- reaction RhCp(CO)2* → Rh(cyclo[CCHCHCHCH])(CO)2* + H* on Rh(111) precovered with 1.9 (Cp) per nm², A = 1.57 nm²: r2SCAN+rVV10//rev-vdW-DF2 (remark: the same calculation in rev-vdW-DF2 missed its lab check on clean surfaces' barriers; the slab's lower magnetic state isn't used) activation energy from the adsorbed reactant 0.67 eV, transition-state energy referenced to the vapor-phase reactant -2.99 eV, change in transition-state energy from the clean surface, with both energies relative to the gas 0.22 eV
- reaction Ir(acac)3* → Ir(CH3C(O)CC(CH3)O)(acac)2* + H* on Ir(111) precovered with 1.9 acac per nm², 1.61 nm² cell, acac: acetylacetonate: optB88-vdW//rev-vdW-DF2 (remark: the same calculation in rev-vdW-DF2 missed its lab check on clean surfaces' barriers; the barrier may be too high, as the path starts above the reactants' lowest state) activation energy from the adsorbed reactant 1.21 eV
- surface reaction NHNH_ads → NHN_ads + H_ads on TiN(100), N/Ti termination: optB88-vdW//rev-vdW-DF2 (remark: the same calculation in rev-vdW-DF2 missed its lab check) activation energy from the adsorbed reactant 1.57 eV, transition-state energy referenced to the vapor-phase reactant -0.54 eV
- cleavage of hydrogen from surface-bound SiHI<sub>2</sub>, with SiI<sub>2</sub> and H both staying adsorbed, on tetragonal MoSi<sub>2</sub>(112) terminated by silicon: optB88-vdW//rev-vdW-DF2 (remark: the same calculation in rev-vdW-DF2 missed its lab check) activation energy from the adsorbed reactant 0.57 eV
- SiN(C(CH<sub>3</sub>)(NCH<sub>3</sub>))(CH<sub>3</sub>)* + H* formation from SiHN(C(CH<sub>3</sub>)(NCH<sub>3</sub>))(CH<sub>3</sub>)* on a (111)-oriented Ni surface: rev-vdW-DF2 (remark: this method missed its lab check) activation energy from the adsorbed reactant 0.37 eV
- CH<sub>3</sub>C(CH)CHC(CH)CH<sub>3</sub>* → CH<sub>3</sub>C(C)CHC(CH)CH<sub>3</sub>* + H* on Ru(10-15): optB88-vdW//rev-vdW-DF2 (remark: the same calculation in rev-vdW-DF2 missed its lab check) activation energy from the adsorbed reactant 0.37 eV
- the reaction CH2C* → CHC* + H* on Co/Si-terminated CoSi(100): r2SCAN+rVV10//rev-vdW-DF2 (remark: the same calculation in rev-vdW-DF2 missed its lab check; the slab's lower magnetic state isn't used) activation energy from the adsorbed reactant 0.85 eV
- reaction Al(CH3)2Cl* → Al(CH3)2* + Cl* on Al-terminated θ-CuAl2(001) precovered with 6.8 CH3 per nm², A = 1.46 nm²: RPBE//rev-vdW-DF2 (remark: the surface itself rearranges; the layer rearranges into a higher form than its reference, and a lower one may exist; the saddle is mainly another motion than the bond's breaking; the reactant is unbound in this method, so this means little) activation energy from the adsorbed reactant 2.09 eV
- the reaction CHNH2* → NH2* + CH* on Mo/N-terminated β-Mo2N(001): RPBE//rev-vdW-DF2 activation energy from the adsorbed reactant 0.47 eV
- reaction Ti(N(CH3)2)2Cl2* → Ti(N(CH3)2)Cl2* + N(CH3)2* on Si-terminated C54-TiSi2(111) precovered with 17.6 Si per nm², A = 1.36 nm²: r2SCAN+rVV10//rev-vdW-DF2 (remark: the same calculation in rev-vdW-DF2 missed its lab check on clean surfaces' barriers; the surface itself rearranges; the layer rearranges into a lower form than its reference; the layer has a lower arrangement that the search missed; the saddle has no imaginary mode on a rigid slab; counts from the reactant's rearranged layer; the search may have missed a lower arrangement of the layer; DFT didn't follow the whole path) activation energy from the adsorbed reactant 0.20 eV, E<sub>a</sub>,rev (from separately adsorbed products) 1.86 eV
- surface reaction Mo(cyclo[CCHCHCHCHCH])(C<sub>6</sub>H<sub>6</sub>)_ads → Mo(C<sub>6</sub>H<sub>6</sub>)_ads + cyclo[CCHCHCHCHCH]_ads on Mo(110): optB88-vdW//rev-vdW-DF2 (remark: the same calculation in rev-vdW-DF2 missed its lab check; the barrier may be too low, as DFT didn't follow the whole path; the barrier may be far too high, as the path may not begin at the reactant's lowest pose) activation energy from the adsorbed reactant 0.84 eV
- H elimination from adsorbed cyclo[CH<sub>2</sub>CH<sub>2</sub>CH<sub>2</sub>CHCH] to adsorbed cyclo[CH<sub>2</sub>CH<sub>2</sub>CHCHCH] plus adsorbed H on the Si-terminated NbSi<sub>2</sub>(10-12) surface: rev-vdW-DF2 (remark: this method missed its lab check; the barrier may be too low, as DFT didn't follow the whole path) activation energy from the adsorbed reactant 0.80 eV, transition-state energy referenced to the vapor-phase reactant -0.30 eV
- reaction Ni(Cp)* → Ni* + (Cp)* on Al/Ni-terminated NiAl(110): RPBE//rev-vdW-DF2 activation energy from the adsorbed reactant 2.07 eV
- the reaction SiCl2N(C(CH3)(NCH(CH3)2))(CH(CH3)2)* → SiClN(C(CH3)(NCH(CH3)2))(CH(CH3)2)* + Cl* on Si-terminated NiSi2(111): r2SCAN+rVV10//rev-vdW-DF2 (remark: the same calculation in rev-vdW-DF2 missed its lab check) activation energy from the adsorbed reactant 0.34 eV
- HCHO* dissociation to CH<sub>2</sub>* + O* over Si-precovered, Si-terminated CoSi<sub>2</sub>(111) (16.1 adatoms/nm²), A = 1.12 nm²: rev-vdW-DF2 (remark: this method missed its lab check on clean surfaces' barriers) activation energy from the adsorbed reactant 1.25 eV, E<sub>a</sub>,rev (from separately adsorbed products) 0.99 eV, transition-state energy referenced to the vapor-phase reactant -0.23 eV, change in transition-state energy from the clean surface, with both energies relative to the gas 0.46 eV
- AlHCl<sub>2</sub>(a) → AlHCl(a) + Cl(a) on the Al-terminated (110) face of Al<sub>3</sub>Ti: optB88-vdW//rev-vdW-DF2 (remark: the same calculation in rev-vdW-DF2 missed its lab check) activation energy from the adsorbed reactant 0.33 eV, transition-state energy referenced to the vapor-phase reactant -1.58 eV
- CH<sub>3</sub>CHCH<sub>2</sub>* → CH<sub>3</sub>CCH<sub>2</sub>* + H* on Cu(111): rev-vdW-DF2 (remark: this method missed its lab check) activation energy from the adsorbed reactant 1.41 eV, transition-state energy referenced to the vapor-phase reactant 0.97 eV